First-principles data

crystal, symmetry, case, method, result, measured
intermetallic ScMnNiPt, "F-43m, #216", -, DFT (PBEsol), "near-Fermi-level density of states (DOS, window half-width ≈ 0.2 eV) 0.676 states/eV per atom; average Fermi velocity 4.630 10⁵ m/s; spin polarisation near the Fermi level -18.93 %; single-crystal elastic constant C11 140.5 GPa; single-crystal elastic constant C12 154.5 GPa; single-crystal elastic constant C44 66.61 GPa", -
InGa2Te2Se, "Cm, #8", -1.5% isotropic strain within the (001) plane, r²SCAN+rVV10, volume 30.2 Å3/atom, -
NaLi2BN2, "I4/mmm, #139", -, PET-OMAD-S+D3(BJ) (machine-learned potential), formation energy per atom -0.87 eV atom⁻¹, -
intermetallic VRu2Zn, "Fm-3m, #225", P = 10 GPa, SCAN+rVV10, volume 12.6 Å3/atom, -
MgCdZnS3, Cm, -, SevenNet-l3i5 (machine-learned potential), volume 23.0 Å3/atom, -
MgBr2 (magnesium bromide), "P63mc, #186", -, PET-OMAD-S+D3(BJ) (machine-learned potential), volume 24.8 Å3/atom, -
Ca2MgO3 (calcium magnesium oxide), "P-3m1, #164", -, rigid-ion Morse (force field), "single-crystal elastic constant C44 86.53 GPa; Poisson's ratio (Hill) 0.290; speed of sound (longitudinal, polycrystalline) 7.899 km/s; transverse sound velocity vt of the polycrystalline aggregate 4.293 km/s; θD^el 618.8 K", -
Ga2AlBP4, P-42m, -, DFT (PBEsol), formation energy per atom -0.31 eV atom⁻¹, -
MgGeP2, "I-42d, #122", -1% isotropic strain within the (100) plane, hybrid DFT (HSE06), volume 21.8 Å3/atom, -
ZrMoN (zirconium molybdenum nitride), "P4/nmm, #129", uniaxial strain ε = -1% along [110], DFT (PBEsol), dimensionless electron–phonon coupling λel-ph 0.454; mean free path of electrons at 300 K 7.606 nm, -
InAl2As2Sb, "Cm, #8", -, PBE0+SOC, calculated band gap Eg 1.29 eV, -
CsRbV2N4 (cesium rubidium vanadium nitride), "F-43m, #216", uniaxial strain ε = +2% along [110], AM05, calculated min. direct gap 0.482 eV, -
MgGa2SeSTe2, P1, -, DFT (PBEsol), "speed of sound (longitudinal, polycrystalline) 3.540 km/s; transverse sound velocity vt of the polycrystalline aggregate 1.965 km/s; θD^el 216.3 K", -
SrY2Al9, R-3m, -, TM, calculated band gap Eg 0.00 eV, -
Cd2Zn2STe3, "Pm, #6", -, hybrid DFT (HSE06), calculated band gap Eg 0.89 eV, -
BaCu3O4 (barium copper oxide), "Cmmm, #65", uniaxial strain ε = +1.5% along [001], DFT (PBEsol), "near-Fermi-level density of states (DOS, window half-width ≈ 0.2 eV) 0.331 states/eV per atom; spin polarisation near the Fermi level 1.85 %; highest spin moment of any atom 0.195 μB; energy relative to the unstrained structure 0.579 meV atom⁻¹; axial stress under uniaxial loading (tensile positive) 0.872 GPa", -
MgY3O (magnesium yttrium oxide), "Pmmm, #47", -, rVV10, "near-Fermi-level density of states (DOS, window half-width ≈ 0.2 eV) 0.830 states/eV per atom", -
BeCu2Cl4 (beryllium copper chloride), "I-42m, #121", -, DFT (r2SCAN), volume 20.1 Å3/atom, -
ordered Mg0.25Zn1.75Ge, "P-43m, #215", -, PET-OMAD-S (machine-learned potential), formation energy per atom 0.04 eV atom⁻¹, -
CsFeF6, R-3m, on the lattice of CsOsF6, B1WC, magnetic moment per atom 0.38 Bohr magnetons per atom, -
Ba2GeO4, I4/mmm, on the lattice of Ba2SnO4, G0W0+BSE, n_BSE(589 nm) 2.154, "unstrained Ba2GeO4 (orthorhombic, Pnma): refractive index 1.83 (at 589 nm, least principal value)"
MnBeZn2O4 (manganese beryllium zinc oxide), "I-42m, #121", uniaxial strain ε = -2.4% along [110], DFT (PBEsol), volume 10.4 Å3/atom, -
Al4ZrSiO10, "Amm2, #38", -, DFT (PBEsol), formation energy per atom -3.02 eV atom⁻¹, -
CaB2ZrO6, "R-3c, #167", -, DFT (LDA), mh* (harmonic average over directions) 2.135 m_e, -